Formula	System	Functional	Remark	Segregation energy from a substitutional site in bulk W (negative if bound) [eV]
Ni impurity at the Sigma 3 (111) symmetric tilt boundary about [1-10] in bcc W	ground-state interstitial site, Γ = 1/0.70 atoms/nm²	r2SCAN	this method missed its lab check	-2.06